Simulation summary

PBE run on zinc-blende GaN (F-43m), (110) surface, 8.0 Å film finished: electron affinity = 4.30 eV; vs experimental value: GaN (P63mc): electron affinity = 4.1 eV
PBEsol run on GeSiCSn(11-20) surface (R3m, no. 160), slab thickness = 3.7 Å finished: surface energy σ = 0.93 J/m^2
PBE run on Al2InGaSe4, neutral Se vacancy (next to 2 Al and 1 Ga) in a sheet, 32-atom cell (remark: doubtful) finished: ionisation energy = 5.58 eV
PBEsol run on stishovite (SiO2) (P42/mnm, no. 136), F_O defect, 25% F substitution (remark: doubtful) finished: net spin magnetisation per cell = 0.200 μ_B, maximum local spin moment = 0.052 μ_B